First-principles data

Task: estimate the LDA on r2SCAN+rVV10 geometries result for a slab model of the monoclinic ZrO₂ (001) surface (P21/c, free-standing, 6 cation layers) (2×1 cell, bare, doped with 1 Al for Zr and 1 F for O per 54 Å² cell, dopants in the outermost cation layer) (remark: not checked against measurements).
Answer: doping energy per Al atom with corundum Al2O3 and HF as reservoirs, forming monoclinic ZrO₂ and H₂O -1.219 eV per Al and change in vacuum-level offset upon doping (face nearer the dopants minus far face) 0.33 eV

Task: estimate the binary-encounter-Bethe (BEB) theory on G0W0 levels//ωB97X-D3(BJ) result for gaseous AsH2Ph (name: phenylarsine) (remark: not checked against measurements).
Answer: electron energy at the ionization cross section maximum 67 eV

Q: What does r2SCAN+rVV10 give for the ligand transfer F* + SiCl2(CH3)2 → Cl* + SiFCl(CH3)2, which hands Cl to a top Ga atom (originally bonded to 3 N and 3 F) on GaN(0001), with three F for every four top Ga atoms (1.40 nm² cell) (remark: other bonds change too; the polar slab has an unscreened field)?
A: The new chlorine–gallium bond length in the product is 2.37 Å.

Task: estimate the RPBE//r2SCAN+rVV10 result for the ligand transfer F* + AlCl(CH3)2 → CH3* + AlFCl(CH3), which hands CH3 to a top Al atom (originally bonded to 6 F; already with 2 CH3 in place of as many F) on α-AlF₃(01-12), six-coordinated site (1.92 nm² cell) (remark: not checked against measurements).
Answer: reactant adsorption energy before reaction (negative means binding) -0.88 eV

Q: What does ωB97M-V/SMD//B3LYP-D4 with no outer waters give for [Pt(C₂H₃N₃)₂(H₂O)₂]²⁺ dissolved in water (square planar, singlet, ligand bound by 2 ring N, protonated at ring N ×2; ligand, in any protonation state: 1,2,4-triazole)?
A: The IAO partial charge of Pt is 0.88 e, the mean intrinsic atomic orbital charge per 1,2,4-triazole ligand is 0.36 e, the mean IAO charge of the aqua ligands is 0.20 e and the IAO charge on the most positive H is 0.454 e.

Q: What does harmonic transition-state theory on r2SCAN+rVV10//rev-vdW-DF2 give for the Al(CH₃)Cl* → Al(CH₃)* + Cl* step on a θ-CuAl₂(101) slab with mixed Al/Cu termination (remark: the same calculation in rev-vdW-DF2 missed its lab check on barriers)?
A: The log10 k_fwd (s⁻¹) at 200 °C is 9.6, the log10 k_fwd (s⁻¹) at 300 °C is 10.0, the log10 k_fwd (s⁻¹) at 400 °C is 10.3 and the log10 of the reverse rate constant in s⁻¹ at 300 °C, per site at unit coverages is 8.5.

Q: What does rev-vdW-DF2 give for the band of the antisymmetric deformation of CH3 bonded to C (4 modes per cell) at the reacting site after the step O-H* + GaEt3 → O-GaEt2* + C2H6 on hydroxylated (-111) face of monoclinic-phase HfO₂ with singly coordinated OH at 2.3 nm⁻² and bridging OH at 2.3 nm⁻² (1.3 nm² cell) (remark: such values missed their lab check in r2SCAN+rVV10; the product may have lower forms)?
A: The intensity-weighted mean harmonic frequency is 1438 1/cm.

Q: What does HSE06-D3(BJ)//r2SCAN+rVV10 give for the etch step (*Ge)2SiCl2 → the surface without it + SiCl2(g) (SiCl2 leaving; once the site has reacted with 1 Cl2) on Cl-covered Si₀.₅Ge₀.₅(100) surface (2×1, 1 Cl on each dimer atom) (at the Si that starts bonded to Cl at 2.03, Cl at 2.09, Ge at 2.37 and Ge at 2.43 Å, whose 2.37 Å bond breaks, whose 2.43 Å bond breaks, 1.22 nm² cell) (remark: r2SCAN+rVV10 missed its lab check on desorption; includes the strain of a crowded layer; one random arrangement of the alloy)?
A: The ΔE for the reaction giving separated products is 1.70 eV.

Task: estimate the TASK result for H-decorated P_C near the interface of SiO₂ on 4H-SiC(11-20) (2.1 Å into the 4H-SiC from interface 1) (remark: one site in one model; one charge is only metastable; the same calculation in HSE06 missed its lab check).
Answer: thermodynamic transition level ε(0/-1) relative to the 4H-SiC valence band maximum 3.84 eV and thermodynamic transition level ε(0/-2) relative to the 4H-SiC valence band maximum 3.19 eV

Q: What does r2SCAN+rVV10 give for a surface Cu atom (bonded to O, and to Cl of the adsorbate; 0.7 Å below the adsorbate-free surface's top heavy atom) beside reacted SiH2Cl2 (split into ClH2Si (on Cu and O) and Cl (on Cu)) on bare Cu2O(111) (coverage 0.81 per nm²) (remark: another termination may be more stable; the surface is metastable, as it has a lower form; includes a rearrangement of the slab; other products may be lower)?
A: The d(Cu–O) is 1.86 Å and the copper–chlorine bond distance to the adsorbate is 2.12 Å.

Q: What does r2SCAN+rVV10 give for a single W adatom on Cu(111) with Mg in a quarter of its top layer (remark: functionals disagree on its spin; the added element's arrangement is assumed)?
A: The adatom–Cu bond length (shortest) at the most stable site is 2.50 Å, the perpendicular height over the clean surface's highest atom, in the most favorable site is 1.29 Å, the Bader charge at the preferred adsorption site is -0.34 e and the Hirshfeld spin moment (absolute value) of the adsorbed atom at its global-minimum adsorption site is 3.38 μ_B.

Q: What does r2SCAN ΔSCF on r2SCAN+rVV10 geometries give for a C atom (in C2H5Cl2HfO2; bonded to 2 H, O and C; one of 2 alike) of the adsorbed product of the step O-HfCl3* + glycol → O-HfCl2(OCH2CH2OH)* + HCl (earlier: HfCl4 binds at O-H and loses Cl as HCl) on α-cristobalite SiO2(101) with 4.9 single silanols per nm² (coverage 0.61 per nm²) (remark: not checked against measurements; the product may have lower forms)?
A: The core-level C 1s binding-energy shift (relative to C bonded to 2 H, O and C in gaseous glycol, a mean over 2 such atoms) is 0.15 eV, the initial-state part of the C 1s shift (relative to C bonded to 2 H, O and C in gaseous glycol, a mean over 2 such atoms) is 1.18 eV and the final-state (screening) part of the C 1s shift (relative to C bonded to 2 H, O and C in gaseous glycol, a mean over 2 such atoms) is -1.03 eV.

Q: What does r2SCAN+rVV10//rev-vdW-DF2 give for N₂O* dissociation to NO* + N* at the (111) surface of platinum (remark: not checked against measurements)?
A: The surface reaction energy ΔE, each adsorbate in its own cell is -1.32 eV.

Q: What does PBE0-D3(BJ)/SMD//B3LYP-D4 give for the aqueous cleavage of the Ge-Si bond of GeH2(OH)-SiH3 (a cluster model of SiGe) by F⁻ with NH4⁺ (3 further explicit waters, etchant at 1 mol/L, its parts already together, an alternative to the lowest path found, direct path with no adduct) (remark: this method missed its lab check; rough, as a constrained structure stands in for a saddle; ωB97M-V's barriers for Ge and SiGe are far above those from measured etch rates)?
A: The Gibbs free energy barrier at 25 °C (largest rise from the reactants or any preceding minimum) is 138.2 kJ/mol.

Q: What does rev-vdW-DF2 give for the band of the O-H stretch of OH bonded to three Al (one mode per cell) at the reacting site after the step O-H* + HfCl4 → O-HfCl3* + HCl on hydroxylated α-Al2O3(1-102), with 4.1 terminal OH and 4.1 bridging OH per nm² (1.2 nm² cell) (remark: the product may have lower forms)?
A: The average length of the bonds undergoing the stretching vibration is 0.975 Å.

Q: What does r2SCAN on HSE06 geometries give for interstitial Mg in Si (charge +1, spin 1/2, about Td symmetry, nucleus: Si with 4 Si at 2.35 to 2.36 Å, 7.09 Å from the atom with the most spin, mean of 12 alike) (remark: probably depends on the cell's size; sensitive to the k-mesh)?
A: The local spin population from Voronoi analysis is 0.005 electrons.

Q: What does r²SCAN give for Ni₃Si (No. 221) (L12 structure, in tension along [111], other stresses relaxed) (remark: past the first instability in r2SCAN)?
A: The smallest nickel–nickel separation at maximum stress between atoms that were neighbours at zero strain is 2.38 Å, the longest Ni–Ni bond length at peak stress (bonds as defined in the unstrained crystal) is 2.76 Å, the smallest nickel–silicon separation at maximum stress between atoms that were neighbours at zero strain is 2.38 Å and the d_max(Ni–Si) at peak stress over pairs that are neighbors at zero strain is 2.76 Å.

Task: estimate the ωB97M-V/SMD//B3LYP-D4 result for Si-O scission of Si(CH₂OH)(OH)₂-OSiH₃ by H2O aided by H₃PO₄ in water, modelling a low-k film or a silane-derived monolayer (3 further explicit waters, etchant at 1 mol/L, associative path) (remark: this method missed its lab check).
Answer: electronic complexation energy (reactant complex minus separated reactants) -60.6 kJ/mol, adduct-intermediate electronic energy measured from the reactants at infinite separation -4.7 kJ/mol, relative electronic energy of transition state 2 (Si-O scission and H transfer, separated reactants as zero) 11.2 kJ/mol and electronic energy of the product complex relative to the isolated reactants -41.1 kJ/mol

Task: estimate the LAK on r2SCAN geometries result for an O atom (bonded to 2 In and 1 Zn; 3.04 Å from the defect) at interstitial H (charge -1; as H on metal; nearest metals In at 1.8 Å, Ga at 2.2 Å, Zn at 2.6 Å, Zn at 2.7 Å and Ga at 2.9 Å) in amorphous mixed oxide of indium, gallium and zinc in the atomic proportions 5:1:6 (remark: such values missed their lab check; a learned potential made the glass; usually not the lowest form at this charge; the sign means little, as η is near 1).
Answer: ¹⁷O quadrupole coupling C_Q (eQV_zz/h) 3.50 MHz

Task: estimate the DD-r2SCAN result for N substituting for O in anatase TiO₂ (No. 141) (net spin 1 μB at charge 0 and 0 μB at charge -1) (remark: one charge is never the lowest (negative U); such barriers missed their lab check, and real ones can be far lower).
Answer: classical thermal barrier for electron capture from the 1D configuration-coordinate model, starting charge state 0 0.17 eV and Marcus activation energy for electron capture by the defect in charge state 0 0.17 eV

Task: estimate the r²SCAN result for bismuth segregated at the Cu(111)∥N-terminated wz-AlN(000-1) coincidence interface (substituting on the most open Cu site, one solute atom per 0.72 nm², matched at 13:9 surface cells, rotated by 13.9°, AlN strained by -2.2% and -2.2%) (remark: not checked against measurements; an idealized interface, with no sites tried inside the AlN; the cell's two interfaces act on each other across the thin layer; may depend strongly on the coverage).
Answer: solute segregation energy, referenced to a substitutional site in bulk Cu (negative values favour segregation) -1.11 eV

Task: estimate the HSE06 result for interstitial Cr in ordered Mg₀.₅Zn₀.₅Se (No. 115) (an ordered alloy) (remark: a lower state may be missing; a further charge may be stable; this method missed its lab check).
Answer: maximum stable charge state 2 e and lowest stable charge state 0.00 e

Q: What does DD-PBE0 on HSE06 geometries give for Ag substituting for Ti in tetragonal SrTiO₃ (No. 140) (charge -2, spin 1/2, about Ci symmetry) (remark: some of the distortion may be the host's own)?
A: The integrated spin density summed over all Ag sites is 0.53 electrons, the integrated spin density summed over all O sites is 0.41 electrons, the integrated spin density summed over all Sr sites is -0.01 electrons and the integrated spin density summed over all Ti sites is 0.07 electrons.

Q: What does RPBE on rescaled r2SCAN geometries give for Al₂Sc (No. 227) (remark: not checked against measurements)?
A: The ballistic conductance per cross-sectional area of the bulk crystal for [110] transport at 300 K is 0.533 ×10¹⁵ S/m².

Q: What does ωB97M-V/SMD//B3LYP-D4 give for the aqueous cleavage of the Si-B bond of SiH2(OH)-BH3⁻ (a cluster model of boron-doped silicon) by HF2⁻ with NH4⁺ (3 further explicit waters, etchant at 1 mol/L, its parts already together, direct path with no adduct) (remark: this method missed its lab check)?
A: The electronic complexation energy (reactant complex minus separated reactants) is -36.3 kJ/mol, the hydrogen-transfer TS1 electronic energy relative to separated reactants is 38.4 kJ/mol, the ΔE_elec(IM), bond not yet cleaved, referenced to separated reactants is -26.3 kJ/mol and the electronic energy of the product complex relative to the isolated reactants is -164.9 kJ/mol.

Q: What does r2SCAN+rVV10 give for Mn3 cluster on defective freestanding 1L-MoS₂, with 1 of every 16 top-face S atoms missing (remark: this method missed its lab check; reactions weren't searched for, so a lower one may exist)?
A: The ΔE (surface-bond-breaking vs lowest-energy intact configuration) is -1.79 eV.

Task: estimate the transition-state theory on HSE06//r2SCAN+rVV10 with r2SCAN+rVV10's prefactor result for a single Pd adatom on one-layer MoSe₂ (remark: the same calculation in r2SCAN+rVV10 missed its lab check on barriers).
Answer: hop frequency per pathway in the easiest direction at 25 °C 1.9e+07 s⁻¹, hop frequency per pathway in the easiest direction at 100 °C 2.3e+08 s⁻¹, hop frequency per pathway in the easiest direction at 250 °C 3.9e+09 s⁻¹ and hop frequency per pathway in the easiest direction at 400 °C 1.9e+10 s⁻¹

Q: What does PBE0-D3(BJ)/SMD//B3LYP-D4 give for the aqueous cleavage of the Si-O bond of Si(OH)3-OGe(OH)3 (a cluster model of SiGe's oxide) by HF2⁻ with NH4⁺ (3 further explicit waters, etchant at 1 mol/L, its parts already together, associative path) (remark: this method missed its lab check; the change with temperature is unreliable)?
A: The log10(k_Eyring/s⁻¹) per bond at 80 °C with 1 mol/L pre-associated etchant is 4.7.

Q: What does harmonic transition-state theory on r2SCAN+rVV10//rev-vdW-DF2 give for the reaction HCOOH* → CHOH* + O* on Ru(0001) precovered with 1.3 dmbd per nm² (1.59 nm² cell, dmbd: 2,3-dimethylbutadiene) (remark: the same calculation in rev-vdW-DF2 missed its lab check on clean surfaces' barriers; any barrier to entering the layer is left out)?
A: The log10(s_r) at 300 °C, with s_r the reactive sticking coefficient without blocking by the layer is -1.4.

Q: What does HSE06 on r2SCAN geometries give for the F-43m SiGe host with manganese incorporated at 3.12% of the germanium lattice positions (7.3×10²⁰ cm⁻³) (ordered alloy, periodic array of neutral dopants, at the undoped r2SCAN lattice, no spin-orbit coupling) (remark: not checked against measurements)?
A: The energy shift of the bottom of the conduction band on doping, with the cores of the host atoms lined up is 0.041 eV, the spectral weight retained by the conduction band edge is 91 %, the Mn share of the CB edge is 6.6 % and the difference in conduction band edge energy between spin channels (minority minus majority) is -0.103 eV.

Q: What does HSE06 on r2SCAN geometries give for a Ga atom (bonded to 6 O; 3.76 Å from the defect) at an O vacancy (charge +2; the missing O was bonded to 2 Ga and 2 Zn; nearest metals Ga at 2.2 Å, Zn at 2.4 Å, Ga at 2.4 Å, Zn at 2.7 Å and Zn at 2.8 Å) in amorphous gallium-zinc oxide (2:1 Ga:Zn) (remark: such values missed their lab check; a learned potential made the glass)?
A: The quadrupole interaction constant C_Q of the ⁷¹Ga nucleus is 13.3 MHz.

Task: estimate the r²SCAN result for the boron-containing Σ = 5 (001) twist boundary in face-centred cubic Ir (interstitial, 1.35 solute atoms per nm²).
Answer: min. B-Ir interatomic distance, d_min 2.10 Å, QTAIM (Bader) atomic charge of the B solute 0.35 e and dilation normal to the GB plane relative to the clean GB 0.06 Å